double perovskite Ca2ScSbO6 (0 0 1) surface, terminated by 2 O, with ScSb beneath and, on the other side, Ca2O2-terminated, with 2 O beneath; r²SCAN; average surface energy 1.39 J/m2; filled surface-state position with respect to the VB maximum 0.55 eV; empty surface state depth below EC 1.26 eV; half the trace of the mean surface stress tensor (tensile positive) 0.9 N/m
diindium triselenide (1 1 0) surface [Cc], Se-terminated, with Se and In beneath and, on the other side, Se-terminated, with In beneath; r2SCAN+rVV10; average surface energy 0.55 J/m2; half the trace of the mean surface stress tensor (tensile positive) 0.2 N/m
HfCoGa (10-10) surface [P-62m], Ga-terminated, with Co beneath and, on the other side, HfCoGa-terminated, with Ga beneath; r²SCAN; average surface energy 2.17 J/m2; half the trace of the mean surface stress tensor (tensile positive) 2.1 N/m
YPd3S4 (1 1 1) surface [Pm-3n], Pd3S4-terminated, with Y beneath and, on the other side, Y-terminated, with Pd3S4 beneath; r²SCAN; average surface energy 0.86 J/m2; half the trace of the mean surface stress tensor (tensile positive) 1.2 N/m
MgNi2Sn (1 0 0) surface [Fm-3m], terminated by 2 Ni, with MgSn beneath and, on the other side, MgSn-terminated, with 2 Ni beneath; r²SCAN; average surface energy 1.69 J/m2; half the trace of the mean surface stress tensor (tensile positive) 1.4 N/m
Ag3P11 [Cm], (20-1) surface, ending in P over Ag and, on the other side, ending in 2 P over P and Ag; r²SCAN; average surface energy 0.51 J/m2; empty surface state depth below EC 0.50 eV; half the trace of the mean surface stress tensor (tensile positive) -0.4 N/m
Zr7S12 (0 0 1) surface [P-1], Zr-terminated, with 6 S and 6 Zr beneath and, on the other side, terminated by 6 S, with Zr and 4 Zr beneath; r²SCAN; average surface energy 0.36 J/m2; half the trace of the mean surface stress tensor (tensile positive) -0.4 N/m
Nd3RuO7 (1 0 0) surface [Amm2], Nd2O3-terminated, with 2 O beneath and, on the other side, terminated by 2 O, with NdRu beneath; r²SCAN; average surface energy 1.27 J/m2; filled surface-state position with respect to the VB maximum 0.74 eV; half the trace of the mean surface stress tensor (tensile positive) 0.3 N/m
Y4ON3 (1 0 0) surface [Pm-3m], Y2N2-terminated, with Y2ON beneath and, on the other side, Y2ON-terminated, with Y2N2 beneath; r²SCAN; average surface energy 1.17 J/m2; half the trace of the mean surface stress tensor (tensile positive) 2.5 N/m
Zr2FePdBi2 [I-42d], (101) surface, ending in ZrBi over Pd and, on the other side, ending in Pd over ZrBi; r²SCAN; average surface energy 1.43 J/m2; half the trace of the mean surface stress tensor (tensile positive) 1.0 N/m
hexagonal barium titanium trisulfide (10-11) surface [P63/mmc], terminated by 2 S, with Ti beneath and, on the other side, BaS-terminated, with Ti beneath; r²SCAN; average surface energy 0.48 J/m2; half the trace of the mean surface stress tensor (tensile positive) 0.7 N/m
Sc6FeSb2 [P-62m], (0001) surface, ending in Sc3Sb2 over Sc3Fe and, on the other side, ending in Sc3Fe over Sc3Sb2; r²SCAN; average surface energy 1.32 J/m2; half the trace of the mean surface stress tensor (tensile positive) 0.7 N/m